Simulation summary

With LDA, we obtain for the (100) surface of Sc2S2Se (I-4m2) (7.6 Å film) a conduction band minimum below the vacuum level of 5.39 eV.